DyNi2Al3 (P6/mmm): theory against experiment

Lattice constant a. Calculations give 9.007 Å with PBE. Measurements give 8.92 Å (HoNi2.6Ga2.4 type).

Lattice constant c. Calculations give 4.065 Å with PBE. In the lab it is 3.936 Å (HoNi2.6Ga2.4 type).